Simulation summary

AM05 run on Be4FeSn (space group F-43m) finished: elastic constant C44 = 95.26 GPa, Poisson's ratio (Hill average) = 0.225, longitudinal speed of sound in a polycrystal = 7.072 km/s, transverse speed of sound in a polycrystal = 4.212 km/s, elastic Debye temperature = 647.7 K
HISS run on ordered MnSe0.5Te0.5 (space group P3m1) (remark: not the ground state) finished: elastic constant C44 = 12.84 GPa, largest spin moment on one atom = 4.702 μB, Poisson's ratio (Hill average) = 0.360, longitudinal speed of sound in a polycrystal = 3.874 km/s, transverse speed of sound in a polycrystal = 1.811 km/s, elastic Debye temperature = 196.1 K
PET-OMat-S (machine-learned potential) run on Fe6O (space group P-31m) (remark: doubtful: the cell is unstable against strain in DFT) finished: elastic constant C44 = 29.25 GPa, Poisson's ratio (Hill average) = 0.382, longitudinal speed of sound in a polycrystal = 3.924 km/s, transverse speed of sound in a polycrystal = 1.713 km/s, elastic Debye temperature = 239.4 K
PET-OMat-S (machine-learned potential) run on Mo3Nb2N5 (space group P-6m2) finished: elastic constant C44 = 145.6 GPa, Poisson's ratio (Hill average) = 0.286, longitudinal speed of sound in a polycrystal = 8.019 km/s, transverse speed of sound in a polycrystal = 4.393 km/s, elastic Debye temperature = 665.2 K
PET-MAD-S 1.6+D3(BJ) (machine-learned potential) run on Al3Ga2InAs6 (space group R3) finished: elastic constant C44 = 29.76 GPa, Poisson's ratio (Hill average) = 0.265, Vickers hardness (empirical estimate) = 5.626 GPa, longitudinal speed of sound in a polycrystal = 5.012 km/s, transverse speed of sound in a polycrystal = 2.833 km/s, elastic Debye temperature = 328.0 K
PET-MAD-S 1.6 (machine-learned potential) run on ZrNa2F6 (space group P-31m) finished: elastic constant C44 = 40.03 GPa, Poisson's ratio (Hill average) = 0.287, longitudinal speed of sound in a polycrystal = 4.870 km/s, transverse speed of sound in a polycrystal = 2.662 km/s, elastic Debye temperature = 368.8 K
MACE-MPA-0 (machine-learned potential) run on ZnCo3Mn2 (space group P-3m1) finished: elastic constant C44 = 70.64 GPa, Poisson's ratio (Hill average) = 0.283, longitudinal speed of sound in a polycrystal = 5.756 km/s, transverse speed of sound in a polycrystal = 3.167 km/s, elastic Debye temperature = 461.5 K
PET-OMat-S (machine-learned potential) run on Ge7Si4C3 (space group R3m) finished: elastic constant C44 = 52.09 GPa, Poisson's ratio (Hill average) = 0.238, Vickers hardness (empirical estimate) = 8.482 GPa, longitudinal speed of sound in a polycrystal = 6.061 km/s, transverse speed of sound in a polycrystal = 3.553 km/s, elastic Debye temperature = 451.6 K
GGA-PBEsol run on IrLiGe2O6 (space group R3) finished: elastic constant C44 = 78.80 GPa, Poisson's ratio (Hill average) = 0.288, longitudinal speed of sound in a polycrystal = 5.961 km/s, transverse speed of sound in a polycrystal = 3.255 km/s, elastic Debye temperature = 506.8 K
MACE-MPA-0+D3(BJ) (machine-learned potential) run on ordered GaTe0.5Se0.5 (space group P-6m2) finished: elastic constant C44 = 13.99 GPa, Poisson's ratio (Hill average) = 0.242
HSE run on CoAg7 (space group Fm-3m) (remark: not the ground state) finished: elastic constant C44 = 54.93 GPa, largest spin moment on one atom = 2.100 μB, Poisson's ratio (Hill average) = 0.321, longitudinal speed of sound in a polycrystal = 3.798 km/s, transverse speed of sound in a polycrystal = 1.951 km/s, elastic Debye temperature = 251.9 K
SevenNet-l3i5 (machine-learned potential) run on Ru3Sn4 (space group R-3m) finished: elastic constant C44 = 20.66 GPa, Poisson's ratio (Hill average) = 0.413, longitudinal speed of sound in a polycrystal = 3.915 km/s, transverse speed of sound in a polycrystal = 1.509 km/s, elastic Debye temperature = 189.7 K